Task: estimate the rev-vdW-DF2 result for a 3-layer stack of GaS in AbbA CaaC AbbA stacking (sites lettered from the bottom, anions in capitals) (remark: not checked against measurements).
Answer: difference in mean electrostatic potential at the atomic sites (layer 2 minus layer 1, counted from the bottom) 22.6 mV and difference in mean electrostatic potential at the atomic sites (layer 3 minus layer 2, counted from the bottom) -22.6 mV

Task: estimate the rev-vdW-DF2 result for a MoSe$_{2}$ multilayer with 3 layers ordered AbA, BaB, AbA from bottom to top (sites lettered from the bottom, anions in capitals) (remark: not checked against measurements).
Answer: difference in mean electrostatic potential at the atomic sites (layer 2 minus layer 1, counted from the bottom) 9.6 mV and difference in mean electrostatic potential at the atomic sites (layer 3 minus layer 2, counted from the bottom) -9.6 mV

Q: What does r2SCAN+rVV10 give for a 5-layer stack of WS2 in AbA BcB CbC BaB AcA stacking (sites lettered from the bottom, anions in capitals) (remark: not checked against measurements)?
A: The difference in mean electrostatic potential at the atomic sites (layer 2 minus layer 1, counted from the bottom) is -46.8 mV, the number of electrons transferred per unit area from layer 1 to layer 2 above it is 1.65 ×10¹² cm⁻², the difference in mean electrostatic potential at the atomic sites (layer 3 minus layer 2, counted from the bottom) is 0.0 mV, the number of electrons transferred per unit area from layer 2 to layer 3 above it is -0.05 ×10¹² cm⁻², the difference in mean electrostatic potential at the atomic sites (layer 4 minus layer 3, counted from the bottom) is -55.0 mV and the number of electrons transferred per unit area from layer 3 to layer 4 above it is 1.68 ×10¹² cm⁻².

Q: What does rev-vdW-DF2 give for a vdW stack of 4 MoS$_{2}$ layers in AbA-BaB-AcA-CaC registry (sites lettered from the bottom, anions in capitals) (remark: not checked against measurements)?
A: The difference in mean electrostatic potential at the atomic sites (layer 2 minus layer 1, counted from the bottom) is 9.0 mV, the difference in mean electrostatic potential at the atomic sites (layer 3 minus layer 2, counted from the bottom) is -61.8 mV and the difference in mean electrostatic potential at the atomic sites (layer 4 minus layer 3, counted from the bottom) is -10.2 mV.

Q: What does optB86b-vdW give for a 4-layer stack of BN in Ab Bc Ca Ab stacking (sites lettered from the bottom, anions in capitals) (remark: not checked against measurements)?
A: The difference in mean electrostatic potential at the atomic sites (layer 2 minus layer 1, counted from the bottom) is 163.0 mV, the difference in mean electrostatic potential at the atomic sites (layer 3 minus layer 2, counted from the bottom) is 146.1 mV and the difference in mean electrostatic potential at the atomic sites (layer 4 minus layer 3, counted from the bottom) is 117.9 mV.

Q: What does rev-vdW-DF2 give for a 4-layer stack of InSe in AbbA BccB CbbC BaaB stacking (sites lettered from the bottom, anions in capitals) (remark: not checked against measurements)?
A: The difference in mean electrostatic potential at the atomic sites (layer 2 minus layer 1, counted from the bottom) is 9.7 mV, the difference in mean electrostatic potential at the atomic sites (layer 3 minus layer 2, counted from the bottom) is 3.3 mV and the difference in mean electrostatic potential at the atomic sites (layer 4 minus layer 3, counted from the bottom) is -27.7 mV.

Q: What does HSE06 on r2SCAN+rVV10 geometries give for an AbA BcB CaC BcB stacked WSe$_{2}$ multilayer (layer number N = 4) (sites lettered from the bottom, anions in capitals) (remark: not checked against measurements)?
A: The difference in mean electrostatic potential at the atomic sites (layer 2 minus layer 1, counted from the bottom) is -37.0 mV, the difference in mean electrostatic potential at the atomic sites (layer 3 minus layer 2, counted from the bottom) is -44.3 mV and the difference in mean electrostatic potential at the atomic sites (layer 4 minus layer 3, counted from the bottom) is 35.8 mV.

Task: estimate the DFT-LDA result for a stack of α-In2Se3-type In2S3 (fourfold side up), α-In2Se3-type In2S3 (fourfold side down) and α-In2Se3-type In2S3 (fourfold side up) (bottom to top) in AcBbA BcCaB CbAaC stacking (sites lettered from the bottom, anions in capitals) (remark: not checked against measurements).
Answer: difference in mean electrostatic potential at the atomic sites (layer 2 minus layer 1, counted from the bottom) 24.9 mV and difference in mean electrostatic potential at the atomic sites (layer 3 minus layer 2, counted from the bottom) 13.5 mV

Q: What does r2SCAN+rVV10 give for a 3-layer stack of WSi2N4 in AbBcBbA BaAcAaB AbBcBbA stacking (sites lettered from the bottom, anions in capitals) (remark: not checked against measurements)?
A: The difference in mean electrostatic potential at the atomic sites (layer 2 minus layer 1, counted from the bottom) is 6.1 mV, the number of electrons transferred per unit area from layer 1 to layer 2 above it is 0.00 ×10¹² cm⁻², the difference in mean electrostatic potential at the atomic sites (layer 3 minus layer 2, counted from the bottom) is -6.1 mV and the number of electrons transferred per unit area from layer 2 to layer 3 above it is 0.00 ×10¹² cm⁻².

Task: estimate the r2SCAN+rVV10 result for 3-ML H-MoTe$_{2}$ with AbA/BaB/AbA interlayer registry (sites lettered from the bottom, anions in capitals) (remark: not checked against measurements).
Answer: difference in mean electrostatic potential at the atomic sites (layer 2 minus layer 1, counted from the bottom) 6.5 mV, number of electrons transferred per unit area from layer 1 to layer 2 above it -0.12 ×10¹² cm⁻², difference in mean electrostatic potential at the atomic sites (layer 3 minus layer 2, counted from the bottom) -6.5 mV and number of electrons transferred per unit area from layer 2 to layer 3 above it 0.12 ×10¹² cm⁻²

Task: estimate the r2SCAN+rVV10 result for a 3-layer stack of GaSe in AbbA BccB CbbC stacking (sites lettered from the bottom, anions in capitals) (remark: not checked against measurements).
Answer: difference in mean electrostatic potential at the atomic sites (layer 2 minus layer 1, counted from the bottom) -11.7 mV, number of electrons transferred per unit area from layer 1 to layer 2 above it 0.62 ×10¹² cm⁻², difference in mean electrostatic potential at the atomic sites (layer 3 minus layer 2, counted from the bottom) -7.2 mV and number of electrons transferred per unit area from layer 2 to layer 3 above it 0.04 ×10¹² cm⁻²